First-principles data

beta-zirconium monosilicide (space group Cmcm, orthorhombic) by DFT (PBEsol) (remark: without LO-TO splitting) → top zone-centre optical mode 406 cm⁻¹
Na3WO3F3 (space group R3, rhombohedral), uniaxial strain ε = +2.4% along [0001] by HSE06 hybrid DFT → calculated band gap 6.18 eV
La5YO9 (space group P3m1) by evGW0@r2SCAN → calculated band gap 5.74 eV
KAs4O6Br (space group P6/mmm, hexagonal) by DD-RSH-CAM → calculated minimum direct band gap 5.707 eV
LaRu2GeP (space group I4mm), +2% biaxial strain in the (001) plane, other dimensions held by vdW-DF-C09 → density of electronic states g(E) within roughly 0.2 eV on either side of the Fermi level 0.435 states/eV per atom, ΔE vs. the undeformed cell 15.98 meV/atom, average in-plane stress (tensile positive) 6.973 GPa
Ag2ZrCl6 (space group R-3, rhombohedral) by PET-MAD-S 1.6+D3(BJ) (machine-learned potential) → heat of formation -1.49 eV per atom
SrBi2TiO6 (space group R3, rhombohedral), at a pressure of 4 GPa by r2SCAN meta-GGA → lowest optical phonon frequency at Γ (imaginary shown as negative) 92.99 cm⁻¹, average ε_∞ 5.789, mean long-wavelength refractive index 2.406, optical birefringence (extraordinary minus ordinary) -0.165
CsZn4P2As (space group P4/mmm, tetragonal) by DFT-LDA → elastic stiffness constant C44 24.36 GPa, Poisson's ratio (Voigt–Reuss–Hill average) 0.257, polycrystalline longitudinal sound velocity 3.966 km/s, transverse wave speed c_T in a polycrystalline solid 2.267 km/s, Θ_D (elastic) 273.0 K